DFT results

Formula  Symmetry  System  Method  Remark  Result
α-cristobalite SiO2(101) with 4.9 single silanols per nm²  -  N atom (in C6H16HfN2O; bonded to 2 C and Hf; N-C 1.45 Å, N-Hf 2.05 Å) of the adsorbed product of the step O-Hf(NEtMe)3* + O → O-HfO(NEtMe)2* + NEtMe (earlier: Hf(NEtMe)4 binds at O-H and loses NEtMe as HNEtMe), coverage 0.61 per nm²  PBEsol ΔSCF on r2SCAN+rVV10 geometries  its lab check passed, but had no case like this; the product may have lower forms  N 1s core-level binding energy (CLBE, from the surface's pre-adsorption vacuum level, aligned to one measured peak) 403.81 eV
aluminium nitride (AlN)  -  pair made of B on the Al site and Sc on the Al site, charge -1, spin 1/2, about C1 symmetry, nucleus: Al with 4 N at 1.88 to 1.90 Å, 5.31 Å from the atom with the most spin  r2SCAN on HSE06 geometries  the isotropic part lacks core polarization  ²⁷Al isotropic hyperfine coupling constant 55.5 MHz; axial part b of the aluminum-27 hyperfine interaction (A∥ = A$_{iso}$ + 2b) 2.09 MHz
amorphous phase of Hf$_2$Si$_2$O$_5$N$_2$  -  reaction Hf-O + HBr → Hf-Br + H-O of one molecule with one Hf-O bond, at one 2.02 Å bond picked for a low transition state, with the attacked Hf bonded to 3 O and 2 N, and the leaving O to 1 Si and 1 Hf at an angle of 104° to the bond, with the molecule beside it, before it reacts  r2SCAN+rVV10  a learned potential made the glass  distance between the attacked Hf and the leaving O 2.04 Å; Hf–Br_mol distance at the attacked Hf 3.13 Å; interatomic distance between the reacting molecule's Br and the migrating H 1.44 Å; leaving O–transferred H separation 2.70 Å
cleavage of the Si–O bond of Si(OH)$_3$-OH by F⁻ in water  -  6 further explicit waters, etchant at 1 mol/L, an alternative to the lowest path found, associative path  ωB97M-V/SMD//B3LYP-D4  this method missed its lab check  free energy of activation ΔG$_{act}$ (25 °C, max. rise from reactants or any prior minimum) 68.7 kJ/mol
β-Si$_3$N$_4$(0001) with 6.0 NH$_2$/nm² and 6.0 NH/nm²  -  band of the rock of NH2 bonded to Si (mixed with the Si-N stretch of NH2 bonded to Si; the higher in wavenumber of 2 such; 4 modes per cell) at the reacting site after the step N-H* + MoF6 → N-MoF5* + HF, 1.5 nm² cell  rev-vdW-DF2  not checked against measurements; other bonds also changed, which the equation doesn't show; the product may have lower forms  IR intensity per cell with the field normal to the surface 23 km/mol
gas-phase ligand exchange between SiHI$_2$CH$_3$ and Al(CH$_3$)$_3$ to form SiI$_2$(CH$_3$)$_2$ and AlH(CH$_3$)$_2$  -  -  r2SCAN-D4//ωB97X-D3(BJ)  not checked against measurements  activation enthalpy at 298 K relative to the separated reactants on the singlet surface 69.2 kJ/mol
cubic molybdenum (Mo)  Im-3m  Ru_Mo–F_Mo pair (with F off-center), 108-site supercell, 3.75 Å apart, on lattice sites 4.46 Å apart, sharing 2 host neighbours, F beside 5 Mo  RPBE on rescaled r2SCAN geometries  the same calculation in r2SCAN missed its lab check on indium's pairs in Cu and Ag; may include binding to the vacancy beside F  E$_b$ (positive if bound) 0.058 eV
antipolar orthorhombic (Pbca) HfO2 with Sc on 12.5% of the cation sites and compensating vacancies on 3.12% of the O sites  -  clamped to the polar phase's (111) plane at 0% biaxial strain, in its own lowest orientation, one quasi-random Hf28Sc4O62 cell  PBEsol  not checked against measurements  energy relative to the polar orthorhombic Pca2_1 film -5.7 meV per formula unit
layered hexagonal (held flat) AlN with Ca on 4.17% of the cation sites and Ge on 4.17% of the cation sites  -  stress-free, one quasi-random Al44Ca2Ge2N48 cell  HSE06 on r2SCAN+rVV10 geometries  this method missed its lab check  theoretical band-gap energy (counting any defect levels) 3.90 eV
the gas-phase reaction Hf(CH3O)3Cp + Si(NH2)4 → Hf(CH3O)2(NH2)Cp + Si(NH2)3(OCH3)  -  second reactant: a molecular model of an amino group; surface modeled: silicon nitride  ωB97M-V//ωB97X-D3(BJ)  not checked against measurements  reaction Gibbs free energy (T = 100 °C, p = 1 bar) 12.6 kJ/mol; reaction Gibbs free energy (T = 200 °C, p = 1 bar) 9.7 kJ/mol; reaction Gibbs free energy (T = 300 °C, p = 1 bar) 6.8 kJ/mol; reaction Gibbs free energy (T = 400 °C, p = 1 bar) 3.8 kJ/mol
Si$_2$Cl$_6$* → 2SiCl$_3$* step on Si-terminated NbSi$_2$(10-12) + 3.9 Si/nm²  -  1.53 nm² cell  harmonic transition-state theory on optB88-vdW//rev-vdW-DF2  the same calculation in rev-vdW-DF2 missed its lab check on clean surfaces' barriers; the surface itself rearranges; the search may have missed a lower arrangement of the layer; DFT didn't follow the whole path  300 °C reverse rate constant per site at unit coverages, log10(k/s⁻¹) -4.9
(0001)-oriented ruthenium with 15.9 × 10¹⁴ chlorine atoms/cm² added to its bare surface  -  recoil ejection of Cl from the surface, kick along the outward normal to the Cl atom, which has 1 Cl-Ru bond to the surface and is outermost, 0.76 nm² cell at 0 K, one trajectory after a recoil of 3.496 eV  r2SCAN molecular dynamics  -  surface-normal KE of Cl (t = 174.78 fs) 0.25 eV
beta-gallium sesquioxide  C2/m  pair made of Li on the Ga site and S on the O site, in its lowest form at each charge  DD-r2SCAN  not checked against measurements  relaxation volume ΔV$_{rel}$ of the -2 charge state, Fermi energy at the valence band edge 10.6 Å3; relaxation volume at charge -2, Fermi level at the bottom of the conduction band -3.8 Å3; biaxial strain coefficient of the formation energy ((001) plane, tensile strain positive) in charge state -2, Fermi energy at the valence-band maximum -142 meV/%; slope of defect formation energy vs. tensile strain, uniaxial stress along [100], charge -2, Fermi level at the valence band edge -6 meV/%
amorphous In-Zn mixed oxide with a molar In-to-Zn ratio of 1:5  -  Zn atom (bonded to 4 O; 3.86 Å from the defect) at an O vacancy holding one H (charge +1; as H on metal; the missing O was bonded to 4 Zn; nearest metals Zn at 1.9 Å, Zn at 1.9 Å, Zn at 2.1 Å, Zn at 2.6 Å and Zn at 3.2 Å)  r²SCAN  such values missed their lab check; a learned potential made the glass  ⁶⁷Zn quadrupolar coupling constant C_Q -24.5 MHz; asymmetry η$_Q$ of the quadrupole coupling tensor 0.41
LiTaO3  R3c  (10-11) surface, LiNbO3-type structure, 16.9 Å slab, with a stepped cut in a cell of 5.47 × 9.09 Å at 86°, on one of the slab's two faces, for the outermost O atom  r²SCAN  may depend on the slab's thickness; the slab may have begun to change phase, so it may depend on the thickness  QTAIM charge (lower of the 2 different values it takes) -1.24 e; Bader atomic charge (maximum of 2 unique values) -1.18 e; shortest O-Ta interatomic distance, lower of 2 distinct values 1.789 Å; nearest-neighbor O–Ta distance (larger of 2 distinct values) 1.817 Å
cubic gold dialuminide (AuAl$_2$)  Fm-3m  Na on the Au site, rich limits set by the pure elements or spontaneous vacancies, ignoring other compounds  PBEsol on r2SCAN geometries  not checked against measurements  Na impurity formation energy in the Au-rich limit, referenced to bulk Na 4.37 eV; Na impurity formation energy in the Al-rich limit, referenced to bulk Na 3.01 eV